DFT results

Formula; Symmetry; Case; Functional; Remark; Result
Ni₃CuAl₃; No. 160; -; EAM (force field); doubtful: it relaxed to a cell whose proportions differ from the given one's by over 8%; cell volume per atom 13.4 Å³/atom
MnGa₂O₄; No. 82; neutral manganese vacancy defect, 35 atoms per supercell, pure elements as reference; DFT-PBEsol; -; E_form 2.31 eV
Ca₂Pt₃NiSi₄; No. 115; -; HSE12s; -; electronic DOS in a window of about ±0.4 eV centered on the Fermi energy 0.363 states/eV per atom
SiC; -; silicon-site phosphorus in a sheet, 4.17% P substitution; DFT (r2SCAN); -; "M_tot per cell 1 μB; highest spin magnetic moment among all atomic sites 0.153 μB"
MgPd₂Ga; No. 123; neutral magnesium-on-palladium antisite, simulation box of 32 atoms; hybrid DFT (HSE06); -; electronic DOS in a window of about ±0.4 eV centered on the Fermi energy 0.310 states/eV per atom
La4Pd2Sn5; C2/m; Y substituting for La (15-fold site), 1 in 12; DFT-PBEsol; -; electronic DOS in a window of about ±0.4 eV centered on the Fermi energy 0.536 states/eV per atom
FrSnTe₃; No. 2; tin-site bismuth, 1/6 substitution; DFT-PBEsol; -; "calculated width of the largest electronic gap close to E_F 0.594 eV; calculated highest occupied to lowest unoccupied eigenvalue gap 0.000 eV"
Ga₆Al₂N₇P; No. 156; -; hybrid DFT (HSE06); -; electronic DOS in a window of about ±0.4 eV centered on the Fermi energy 0.032 states/eV per atom
Ti₇VSi₈; No. 47; titanium-site tantalum (site 5 of 5), 1/14 substitution; SCAN+rVV10; -; electronic DOS in a window of about ±0.4 eV centered on the Fermi energy 0.585 states/eV per atom
Ba₄Li₃AgHf₂S₁₀; No. 1; -; PBE0; -; calculated energy gap 2.40 eV
Zr₂NbBi(1 1 0) slab; No. 123; 15.5 Å thin film; DFT (r2SCAN); -; electronic DOS in a window of about ±0.2 eV centered on the Fermi energy 0.727 states/eV per atom
CrAl; -; film with its surfaces parallel to the (110) planes, ca. 11 Å thick; DFT-PBEsol; doubtful; "unit cell dimension a 5.150 Å; lattice parameter b 8.151 Å; average nearest-neighbor distance ⟨d_NN⟩ 2.403 Å; height difference Δz between the highest and lowest atoms 9.869 Å"